Computed values

| crystal | space group | case | functional | remark | result |
|---|---|---|---|---|---|
| Cl(ads) on Rh(211) with an existing CO coverage of 5.6 nm⁻² | - | slab area 1.07 × 10⁻¹⁴ cm² per cell | rev-vdW-DF2 | this method missed its lab check on clean surfaces | adsorption energy (negative if bound) -3.44 eV; change in adsorption energy from the clean surface (positive if weaker) 0.44 eV |
| wurtzite-structure (B4) CoO(0001) with 5.7 bridging OH per nm², standing in for the native oxide of cobalt | - | reaction pyridine → C5H4N* + H* (by C-H scission), 1.40 nm² of surface per supercell | HSE06-D3(BJ)//r2SCAN+rVV10 | r2SCAN+rVV10 missed its lab check on barriers; a lower path may exist; includes a rearrangement of the surface; other bonds change too | activation barrier (from the adsorbed state) 1.13 eV |
| BCl₃ on amorphous SiO₂ (4.1 F per nm²) | - | associative (non-dissociative) adsorption at 0.69 nm⁻² | r2SCAN+rVV10 | one small patch, and a learned potential made the glass; the surface is metastable, as it has a lower form; at best metastable, as a reacted form is lower in r2SCAN+rVV10 | deformation energy of the surface 0.01 eV; deformation energy of the adsorbate 0.00 eV; interaction energy of the deformed adsorbate and surface -0.50 eV; nonlocal dispersion term of the adsorption energy -0.36 eV; zero-point energy change on adsorption 0.02 eV; highest harmonic wavenumber of the adsorbate 948 cm-1 |
| bare W(110) | - | HfI4 adsorbed on a full inhibitor layer of aniline (bound by aniline → C6H6N* + ½ H2; 2.0 per nm²), 1.48 nm² cell | transition-state theory on r2SCAN+rVV10 | not checked against measurements; the inhibitors move aside, over an unknown barrier; with estimated vibrations | Arrhenius activation energy of molecular desorption (250 °C) 3.36 eV; log10 of the prefactor of molecular desorption in s⁻¹ (250 °C) 18.8; log10 of the rate constant of molecular desorption in s⁻¹ (150 °C) -21.2; log10 of the rate constant of molecular desorption in s⁻¹ (250 °C) -13.5; log10 of the rate constant of molecular desorption in s⁻¹ (350 °C) -8.4 |
| isolated slab with 8 metal-atom layers built from bulk ferroelectric Pca21 ZrO₂ in the (011) orientation | - | P ∥ c, 4 H₂O(ads) per face, 38 Å² cell | r2SCAN+rVV10 | not checked against measurements; some molecules are loosely bound and turn easily; sensitive to the arrangement of H | vacuum level at the polarization's positive face minus that at its negative face -0.87 eV |
| the gas-phase reaction SnH3(vinyl) → SnH2 + C2H4 | - | - | ωB97M(2)//PBE0-D3(BJ) | not checked against measurements | reaction enthalpy at 298 K 61.9 kJ/mol |
| Cu diffusion in bulk hcp Ru | - | - | RPBE | the same calculation in r2SCAN missed its lab check | migration barrier of the pair of substitutional Cu and a vacancy on Ru sites 1.98 eV |
| Si (silicon) | - | Cd substitutional (Cd_Si), lowest-energy structure taken separately for each charge | HSE06 | - | relaxation volume (charge -2, Fermi level at the valence band top) 9.8 Å³; relaxation volume (charge -2, Fermi level at the conduction band bottom) 15.5 Å³; slope of the formation energy with tensile biaxial strain in the (001) plane (charge -2, Fermi level at the valence band top) -76 meV/%; slope of the formation energy with tensile strain under uniaxial stress along [110] (charge -2, Fermi level at the valence band top) -35 meV/% |
| magnesium aluminate spinel | - | Hf atom occupying a Mg lattice site (Hf_Mg) | r2SCAN with HSE06 band edges | spin-orbit coupling matters here, and is left out; less sure for a partly filled d or f shell; the host's gap may be too narrow | transition level above valence band (+2/+1) 5.91 eV; transition level below conduction band (+2/+1) 1.28 eV; transition level above valence band (+1/0) 6.80 eV; transition level below conduction band (+1/0) 0.38 eV |
| gaseous PH2Cl⁺ | - | doublet, cation of: chlorophosphine | ωB97X-D3(BJ) | - | Hirshfeld charge on the P atom 0.55 e; Hirshfeld charge on each H atom 0.11 e; Hirshfeld charge on the Cl atom 0.22 e; Hirshfeld spin population on the P atom 0.70; Hirshfeld spin population on each H atom 0.05; Hirshfeld spin population on the Cl atom 0.20 |
| beta-Si3N4 | P63/m | C on N's site, on the N site with 3 Si neighbours at a mean 1.74 Å, net spin 1 μB at charge 0 and 0 μB at charge -1, in a metastable form at charge 0 | HISS | such values missed their lab check | emission width at 0 K (electron capture at charge 0) 0.66 eV; emission width at 0 K (hole capture at charge -1) 0.66 eV |
| [Ge(OH)₂(H₂O)] in water | - | trig. pyramidal, 2S + 1 = 1 | ωB97M-V/SMD//B3LYP-D4 with no outer waters | - | intrinsic atomic orbital charge on Ge 0.88 e; mean intrinsic atomic orbital charge per hydroxide ligand -0.52 e; intrinsic atomic orbital charge on the water ligand 0.17 e; intrinsic atomic orbital charge on the most positive H 0.432 e |
| a regular O atom near the interface of amorphous Al2O3 on β-Ga2O3(-201) | - | 5.0 Å into the amorphous Al2O3 from interface 1, total charge +1, reaction: O-H → H on another O, sought towards the channel's middle | HISS + transition-state theory with a kT/h prefactor | one path at one site in one model; not checked against measurements | log10 of the zero-point-corrected forward rate per second (at 125 °C) 2.2; log10 of the zero-point-corrected forward rate per second (at 400 °C) 6.8 |
| first transition state in the aqueous cleavage of the Si-N bond of SiH3-NHSiH3 (a cluster model of hydrogen-rich nitride or polysilazane) by HF | - | 3 further explicit waters, etchant at 1 mol/L, associative path; at this point: Si-F forms | B3LYP-D4/C-PCM | - | Si-N distance (bond to the leaving group) 1.841 Å; magnitude of the imaginary frequency 95 cm-1; Si-F distance (forming bond) 2.449 Å; angle between the forming bond and the bond to the leaving group 74 degrees |
| hydroxylated (0001) surface of α-Al₂O₃ with a bridging OH coverage of 15.3 per nm² | - | ordered monolayer of the silanetriol C4H12O3Si (O-H* + R-Si(OH)3 → O-Si(OH)2R* + H2O, R = butyl), 3.41 molecules per square nanometre, with 2 in the computational cell | rev-vdW-DF2 | not checked against measurements; the silanes aren't cross-linked | reaction energy per molecule (from the uncoated surface and the gas, negative if favourable) -0.75 eV; reaction energy per area (from the uncoated surface and the gas, negative if favourable) -2.5 eV/nm² |
| (Sc, Nb)-codoped t-ZrO₂ (P42/nmc) with dopants on 12.5% and 12.5% of cation sites, respectively | - | cell and ions relaxed to zero stress, single Zr₂₄Sc₄Nb₄O₆₄ SQS cell | r2SCAN+rVV10 | not checked against measurements | mean optical permittivity 5.18 |
| Al3Sc | Pm-3m | Pd migration by the vacancy mechanism, on Al's site, paired with a vacancy of Al | r²SCAN | - | Bader charge of Pd (in the lowest state) -1.85 e; magnetic moment of Pd (in the lowest state) 0.0 μB; relaxation volume (in the lowest state) -2.2 Å³; shortest Pd-Al distance (in the lowest state) 2.79 Å; shortest Pd-Sc distance (in the lowest state) 2.95 Å |
| gas-phase reaction BMe2(OtBu) → BMe2(OH) + Me2C=CH2 | - | - | PBE0-D3(BJ) | - | magnitude of the transition state's imaginary frequency 1265 cm-1; C-H distance in the transition state (breaking bond) 1.262 Å; O-C distance in the transition state (breaking bond) 2.177 Å; O-H distance in the transition state (forming bond) 1.393 Å |
| CoSi₂ (cobalt disilicide) | - | B-steps, running along a close-packed direction with triangular microfacets, on the (111) surface, fluorite phase, stoichiometric monolayer step from vicinal (221), unreconstructed 10.8 Å terraces topped by an intact Si-Co-Si triple layer, PBEsol-preferred edge termination at the middle of the chemical potential range, its most undercoordinated atom Co with 6 neighbors | LDA on rescaled PBEsol geometries | rough, as it depends on the slab's thickness; such dipoles came out smaller than the few measured ones | step dipole moment per period (positive if it lowers the work function) 0.116 D |
| complexation equilibrium [Sn(NH₃)₂(H₂O)₂]²⁺ + NH₃ ⇄ [Sn(NH₃)₃(H₂O)₂]²⁺ in water | - | - | LC-ωPBE-D3(BJ)/SMD//B3LYP-D4 with no outer waters | the same calculation in ωB97M-V/SMD missed its lab check; the method's mean absolute error on like measurements is 8.8 log units | log10 of the binding constant at 25 °C 3.9 |
| elementary step SiF₂CH₃* → SiFCH₃* + F* at the Ni/Si-terminated (111) surface of NiSi | - | - | RPBE//rev-vdW-DF2 | not checked against measurements | reaction energy (each species adsorbed separately) -0.29 eV |
| amorphous ternary oxide containing indium and gallium in a mole ratio of 1 to 1 | - | In atom (bonded to 6 O at 2.06 to 2.39 Å), quenched, defect-free, sample ID 2 | LAK on r2SCAN geometries | such values missed their lab check, which had only other elements; a learned potential made the glass | quadrupole coupling C_Q of ¹¹⁵In -232 MHz |
| hydroxylated m-HfO₂(-111) with terminal and bridging OH coverages of 2.3 and 2.3 nm⁻² | - | surface Hf atom (bonded to 6 O, and to Br of the adsorbate; 1.9 Å below the adsorbate-free surface's top heavy atom) beside intact adsorbed HBr, adsorbed at an areal density of 0.76/nm² | r2SCAN+rVV10 | at best metastable, as a reacted form is lower | shortest bond length Hf-O 2.00 Å; longest bond length Hf-O 2.25 Å; bond length Hf-Br (to the adsorbate) 3.20 Å |
| amorphous SiO2 with one OH group to six Si (modelled as Si36O75H6) | - | reaction Si-OH + HCl → Si-Cl + H2O of one molecule with one Si-OH bond, at one 1.62 Å bond picked for a low transition state, with the attacked Si bonded to 4 O, and the leaving O to 1 H and 1 Si at an angle of 118° to the bond | transition-state theory on r2SCAN+rVV10 | not checked against measurements; the glass is a bond-switching model; rough, as the saddle's unstable mode wasn't resolved; a higher saddle may lie on the way; no tunnelling or back reaction | log10 of the prefactor in s⁻¹ (including the zero-point term, 25 °C) 10.4; log10 of the rate constant in s⁻¹ (once the molecule is beside the bond, 400 °C) 2.1; log10 of the rate per bond in s⁻¹ (in equilibrium with the gas at 1 bar, 400 °C) -0.9; log10 of the prefactor in s⁻¹ (including the zero-point term, 400 °C) 10.7; log10 of the rate constant in s⁻¹ (once the molecule is beside the bond, 900 °C) 5.8; log10 of the rate per bond in s⁻¹ (in equilibrium with the gas at 1 bar, 900 °C) 1.4 |